Simulation summary

| formula | space group | functional | remark | energy of mixing from Nb3In and Nb3Ga in the Pm-3n structure [meV/atom] |
|---|---|---|---|---|
| ordered Nb$_{3}$In$_{0.5}$Ga$_{0.5}$ | Pm$\bar{3}$, no. 200 | SCAN | doubtful: it includes the strain energy of another functional's geometry | 8.484 |